DFT results

With HSE06+D3(BJ), we obtain for a Br_S center (site 4 of 4) in ordered TaW₀.₅Mo₀.₅S₄ in Imm2 (1 in 16) a near-Fermi-level density of states (DOS, window half-width ≈ 0.4 eV) of 0.261 states/eV per atom.
With mBEEF, we obtain for As2 Fe1 Hf6 in P6̄2m a near-Fermi-level density of states (DOS, window half-width ≈ 0.4 eV) of 0.748 states/eV per atom.
Calculations on In6 Pd5 in C2/m with GGA-PBEsol yield a near-Fermi-level density of states (DOS, window half-width ≈ 0.4 eV) of 0.350 states/eV per atom.
Calculations on a V_C× center (site 1 of 3) in C5 Hf4 Ta1 in R3̄m (30-atom cell) with OFR2 yield a near-Fermi-level density of states (DOS, window half-width ≈ 0.4 eV) of 0.223 states/eV per atom.
Calculations on a V_O× center (next to 1 Al) in Al1 Mo1 O8 Sr4 in Cmmm (28-atom cell) with r²SCAN+D3(BJ) yield a near-Fermi-level density of states (DOS, window half-width ≈ 0.4 eV) of 0.161 states/eV per atom, a spin polarization ratio near the Fermi energy of 93.26 % and a total spin magnetic moment of the cell of 4 Bohr magnetons.
With r²SCAN+D3(BJ)-ATM, we obtain for a V_Mo× center in Mo1 Ta1 W2 in P4mm (32-atom cell) a near-Fermi-level density of states (DOS, window half-width ≈ 0.4 eV) of 0.530 states/eV per atom.
Calculations on I substituting for S in TiS in P-6m2 (1 in 27) with r2SCAN meta-GGA yield a near-Fermi-level density of states (DOS, window half-width ≈ 0.4 eV) of 0.302 states/eV per atom.
Calculations on Sc6Al2N in Fm-3m with N12 yield a near-Fermi-level density of states (DOS, window half-width ≈ 0.4 eV) of 0.834 states/eV per atom.
Calculations on a Zn_Ag center (next to 3 Ag, 12 Au and 1 Sr) in Ag3 Au8 Sr1 in Cm (1 in 9) with optPBE-vdW yield a near-Fermi-level density of states (DOS, window half-width ≈ 0.4 eV) of 0.261 states/eV per atom.
With GGA-PBEsol, we obtain for Cu1 Hf1 Sn1 in P4/nmm a near-Fermi-level density of states (DOS, window half-width ≈ 0.4 eV) of 0.417 states/eV per atom.
Calculations on ordered Hf₀.₅Ti₁.₅Cu in P4mm with r2SCAN meta-GGA yield a near-Fermi-level density of states (DOS, window half-width ≈ 0.4 eV) of 0.649 states/eV per atom.
With r2SCAN meta-GGA, we obtain for a Pt_Cu center in Au6 Cu1 V1 in Pmmm (1 in 4) (remark: doubtful: the cells may be in different spin or electronic states, so their differences needn't come from the stated change) a near-Fermi-level density of states (DOS, window half-width ≈ 0.4 eV) of 0.564 states/eV per atom.
Calculations on Hf1 Pt1 Te8 Zr2 in P3m1 with r²SCAN+D3(BJ) yield a near-Fermi-level density of states (DOS, window half-width ≈ 0.4 eV) of 0.247 states/eV per atom.
With HSE06 hybrid DFT, we obtain for Ag2 Al2 La1 in P4/nmm a near-Fermi-level density of states (DOS, window half-width ≈ 0.4 eV) of 0.503 states/eV per atom.
With GGA-PBEsol, we obtain for an Oᵢ× center in Al6 Cu1 Pd5 in P2/m (24-atom cell) a near-Fermi-level density of states (DOS, window half-width ≈ 0.4 eV) of 0.261 states/eV per atom.
With SG4, we obtain for Mo6SbAs in Pm-3 a near-Fermi-level density of states (DOS, window half-width ≈ 0.4 eV) of 0.681 states/eV per atom, a polycrystalline shear modulus in the Voigt-Reuss-Hill approximation of 102.1 GPa, a Hill-averaged Young's modulus of 269.2 GPa, a maximum zone-centre phonon frequency ω_max of the modelled cell of 267.8 cm⁻¹, an enthalpy of mixing ΔH_mix from the Pm3̄n end members Mo₃As and Mo₃Sb of 23.35 meV/atom and a Poisson's ratio (Voigt–Reuss–Hill average) of 0.318.
With r2SCAN meta-GGA, we obtain for a neutral B interstitial in Zr2Co2Al in Immm (30-atom cell) a near-Fermi-level density of states (DOS, window half-width ≈ 0.4 eV) of 0.771 states/eV per atom.
Calculations on a Caᵢ× center in Ca1 Ge2 Pd1 Rh1 in I4̄m2 (25-atom cell) with GGA-PBEsol yield a near-Fermi-level density of states (DOS, window half-width ≈ 0.4 eV) of 0.439 states/eV per atom.
Calculations on a neutral Al vacancy (10-fold site) in Y3Ru2Al9 in Immm (42-atom cell) with GGA-PBEsol yield a near-Fermi-level density of states (DOS, window half-width ≈ 0.4 eV) of 0.481 states/eV per atom.
With r²SCAN+SOC, we obtain for Ga3 Hf1 Nb2 in P2/m a near-Fermi-level density of states (DOS, window half-width ≈ 0.4 eV) of 0.426 states/eV per atom.
With TASK, we obtain for CaY2InN in P4/mmm a near-Fermi-level density of states (DOS, window half-width ≈ 0.4 eV) of 0.119 states/eV per atom.
Calculations on Al substituting for Ge (site 6 of 8) in Sn5Ge8Si in Imm2 (1 in 16) with GGA-PBEsol yield a near-Fermi-level density of states (DOS, window half-width ≈ 0.4 eV) of 0.141 states/eV per atom.
With HSEsol, we obtain for Pd4 Pt1 Se8 in R3̄m a near-Fermi-level density of states (DOS, window half-width ≈ 0.4 eV) of 0.245 states/eV per atom.
Calculations on Mg8PdAu2 in Immm with GGA-PBEsol yield a near-Fermi-level density of states (DOS, window half-width ≈ 0.4 eV) of 0.340 states/eV per atom, a polycrystalline shear modulus in the Voigt-Reuss-Hill approximation of 24.78 GPa, a Hill-averaged Young's modulus of 65.89 GPa, a Poisson's ratio (Voigt–Reuss–Hill average) of 0.330, a longitudinal wave velocity of the polycrystalline aggregate of 4.190 km s⁻¹ and a polycrystalline shear wave velocity of 2.112 km s⁻¹.